Simulation summary

Hf0.5Zr0.5O2 (Pca2₁) doped with Ce at 12.5% of the cation sublattice (clamped to the polar phase's (111) plane at +2% biaxial strain, in its own lowest orientation, one quasi-random Hf14Zr14Ce4O64 cell) was studied in DFT-LDA (remark: not checked against measurements), where its shortest cell edge in the pseudocubic setting equals 5.096 Å, its intermediate pseudocubic lattice parameter equals 5.111 Å and its longest pseudocubic lattice constant equals 5.269 Å.

The band of the Hf-O stretch of O bonded to Hf and In (mixed with the In-O stretch of O bonded to Hf and In; one mode per cell) at the reacting site after the step O-H* + O-HfCl3* → (O)2HfCl2* + HCl (earlier: HfCl4 binds at O-H and loses Cl as HCl) on a-InGaZnO4 terminated by OH at an areal density of 6.9 nm⁻² (1.2 nm² cell) was studied in r²SCAN+rVV10 (remark: such values missed their lab check in r2SCAN+rVV10; one small patch, and a learned potential made the glass; the product may have lower forms), where its ν̃_harm equals 870 cm-1 and its harmonic vibrational frequency upon H-to-D isotopic substitution equals 870 cm-1.

N2O adsorbed on the bare (100) facet of Cu (coverage 0.99 per nm², intact) was studied in r²SCAN+rVV10 (remark: at best metastable, as a reacted form is lower in r2SCAN+rVV10), where its surface deformation energy equals 0.36 eV, its distortion energy of the adsorbate, E_dist,ads equals 3.40 eV, its adsorbate-slab interaction energy, excluding deformation energies equals -4.28 eV, its nonlocal correlation contribution to the adsorption energy (dispersion) equals -0.25 eV, its zero-point energy change upon adsorption (ΔZPE) equals -0.02 eV and its ω_max of the adsorbate (harmonic) equals 1300 cm-1.

Within r²SCAN on HSE06 geometries, the Ge-Cu pair (Ge_Si–Cu_i) in quartz (silica) (P3_221, No. 154) (charge +2, spin 1/2, about C1 symmetry, nucleus: O with 2 Si at 1.65 to 1.67 Å and 1 Cu at 2.24 Å, 2.24 Å from the atom with the most spin) (remark: in a test radical the isotropic part was over 25% off the all-electron value) is found to have a ¹⁷O isotropic hyperfine coupling constant of -22.9 MHz and an A_dip(¹⁷O) (A∥ = A_iso + 2A_dip) of -8.45 MHz.

Within DD-PBE0 on HSE06 geometries, C on O's site next to interstitial Cu in monoclinic HfO2 (P21/c) (charge 0, spin 1/2, on the O site with 4 Hf at a mean 2.20 Å, about C1 symmetry, nucleus: Cu with 1 C at 1.87 Å, 2 O at 1.91 to 1.98 Å and 3 Hf at 2.59 to 2.72 Å, part of the defect, 1.87 Å from the atom with the most spin) is found to have a Voronoi atomic spin population ρ of 0.114 electrons.

The reaction O-H* + Al(acac)3 → O-Al(acac)2* + Hacac (first ligand exchange) on α-Al2O3(0001) bearing 15.3 bridging OH per nm² (hydroxylated) (1.37 nm² cell) was studied in r²SCAN+rVV10 (remark: crowded by its periodic images; other bonds change too; charges from the smooth valence density), where its Bader charge QB (reacting H, TS) equals 0.66 e and its Bader charge QB (reacting Al, TS) equals 2.54 e.

A Zr atom (bonded to 6 O at 1.94 to 2.55 Å; 2.8 Å from the defect's centre; 1.8 Å into the amorphous ZrO2 from the interface) at interstitial H (charge +1; 0.9 Å into the amorphous ZrO2 from the interface) in a stack of amorphous ZrO2/amorphous SiO2 heterostructure was studied in r²SCAN ΔSCF on HSE06 geometries (remark: atoms' shifts narrowly missed their lab check; one small model of the interface; includes a wider rearrangement of the stack), where its Zr 3d core-level shift with respect to the mean binding energy in the interior of a-ZrO2 without the defect equals 0.25 eV.

A Ga antisite on the P site in zinc-blende gallium phosphide (F-43m, No. 216) (net spin 2 μB at charge 0 and 1 μB at charge -1) was studied in DD-r²SCAN (remark: the spin is unsure; such values missed their lab check), where its emission linewidth at 0 K for hole capture by the -1 charge state equals 0.17 eV.

Within hybrid DFT (HSE06), the Nb-H pair (Nb_Zr–H_i) in monoclinic zirconia (charge +1, spin 1/2, about C1 symmetry, nucleus: Zr with 7 O at 2.05 to 2.28 Å, 3.43 Å from the atom with the most spin) (remark: hardly checked against measurements for such a metal; the isotropic part is numerically unsure by about 3 MHz; the isotropic part lacks core polarization) is found to have a zirconium-91 principal hyperfine coupling (smallest in magnitude) of -4.67 MHz, an A(⁹¹Zr) principal value (middle in magnitude) of -5.20 MHz and a ⁹¹Zr principal hyperfine coupling constant of largest magnitude of -6.04 MHz.

an isolated Mn adatom on a 1T-SnS2 monolayer (including any reaction with the surface) was studied in r²SCAN+rVV10 (remark: this method missed its lab check; it reacts with the surface, and a lower structure may well be missing), where its adsorption energy relative to the isolated gas-phase atom (positive = exothermic) equals 3.29 eV.

Within DFT (r2SCAN), the Si-Ti pair (Si_C–Ti_Si) in 4H-silicon carbide (4H polytype, charge +3, Cs symmetry, local vibrational mode: the 5th highest of 6, mostly of atoms other than the defect's Si, in a phonon gap) (remark: its lab check passed, but had no case like this; the ground state's spin is unsure) is found to have a ν_harm of 649 cm-1.

The recoil ejection of AlF from the surface of AlN(10-10) with every top-layer Al capped by one F and every top-layer N capped by one H (kick along the outward normal to the group AlF as a whole, which has 3 Al-N bonds to the surface and whose Al lies 1.56 Å below the highest atom, 0.93 nm² cell at 0 K) was studied in DFT (r2SCAN) (remark: not checked against measurements), where its unrelaxed removal energy of neutral AlF (all atoms fixed) equals 9.28 eV.

Within DLPNO-CCSD(T)/CBS//B3LYP-D4 plus ωB97M-V/SMD solvation, the aqueous reaction H3PO4 + Sc(OH)2(NHScF2(H2O))(H2O) → ScF2(OP(O)(OH)2)(H2O) + Sc(OH)2(NH2)(H2O) (undissociated molecules at 1 mol/L in pure water, no explicit solvent) (remark: checked against only a few measurements) is found to have a ΔrG(25 °C) of -96.4 kJ/mol.

Within r²SCAN-D4/SMD//B3LYP-D4, the hydrolytic cleavage of Si-O in Si(OH)2F-OH facilitated by H3PO4, in water (3 further explicit waters, etchant at 1 mol/L, associative path) (remark: this method missed its lab check) is found to have a largest free energy barrier at 25 °C measured from the reactants or any preceding minimum of 45.0 kJ/mol and a decadic logarithm of the Eyring–Polanyi rate per bond in s⁻¹ at 25 °C with etchant at 1 mol dm⁻³ of 4.9.

Within B3LYP-D4/C-PCM, the first transition state in the aqueous cleavage of the Ga-O bond of Ga(OH)2(H2O)-OSn(OH)3 (a cluster model of an oxide of In, Ga, Zn or Sn, such as IGZO or ITO) by HF (3 further explicit waters, etchant at 1 mol/L, a path on which the metal first binds the new group; at this point: Ga-F forms and 3 H transfers) is found to have a Ga(central)–O(leaving) bond length of 1.940 Å, a magnitude of the imaginary vibrational frequency of 114 cm-1, an incipient Ga–F bond length of 2.383 Å and a ∠(forming bond, bond to LG) of 79 deg.

Within r²SCAN ΔSCF, a Ga atom (with a share of the trapped electrons; neighbours O at 1.90, 1.92 and 1.96 Å; nearest metal Zn at 2.43 Å; 3.41 Å from the defect) at interstitial H (charge -1; as a hydroxyl; nearest metals Ga at 2.5 Å, Zn at 2.5 Å, In at 3.0 Å, In at 3.0 Å and Ga at 3.0 Å) in a-In–Ga–Zn–O with cation ratio In:Ga:Zn = 1:3:6 (remark: not checked against measurements; a learned potential made the glass; it may ionize in a larger cell; metals trap two of the electrons, and in HSE06 such forms are almost never as stable as charge +1; without the cell's charged background, about 0.2 eV higher per unit of positive charge) is found to have a Ga 2p core-level binding energy shift relative to the Ga average in the defect-free film of -0.83 eV.